According to ωB97X-D3(BJ), the gas-phase protolysis Ir(acac)(cod) + HN(CH3)2 → Ir(N(CH3)2)(cod) + Hacac (Hacac: acetylacetone (enol), acac: acetylacetonate, cod: 1,5-cyclooctadiene) has an Ir–O interatomic distance for the bond that reacts in the first reactant of 2.06 Å, an Ir-O Mayer BO (reacting bond, reactant 1) of 0.87, a Hirshfeld charge q_Ir in reactant 1 of 0.20 e, a reacting H-N bond distance in reactant 2 of 1.01 Å and a MBO(H–N) for the reacting bond in the second reactant of 0.98.
At the ωB97X-D3(BJ) level, the product complex of the gas-phase protolysis Ir(acac)3 + HI → Ir(acac)2I + Hacac (singlet; Hacac: acetylacetone (enol), acac: acetylacetonate) shows an Ir-O internuclear distance for the bond broken in going from reactants to products of 2.07 Å, an Ir-O MBO (bond broken on reaction) of 0.38, a H-I internuclear distance for the bond broken in going from reactants to products of 3.32 Å, a H-I MBO (bond broken on reaction) of 0.00, a separation of the iridium and iodine atoms between which the reaction forms a bond of 2.61 Å and a Mayer bond order of the Ir–I bond formed in the reaction of 0.83.
At the ωB97X-D3(BJ) level, the reactant complex of the gas-phase silylation Ir(acac)(CO)2 + Si2Cl6 → Ir(SiCl3)(CO)2 + SiCl3OC(CH3)(CHC(CH3)(O)) (singlet; acac: acetylacetonate) shows an Ir-O internuclear distance for the bond broken in going from reactants to products of 2.04 Å, an Ir-O MBO (bond broken on reaction) of 0.95, a scissile Si–Si bond distance of 2.33 Å, a Mayer bond index of the scissile Si–Si bond of 0.90, a separation of the iridium and silicon atoms between which the reaction forms a bond of 4.04 Å and a Mayer bond order of the Ir–Si bond formed in the reaction of 0.00.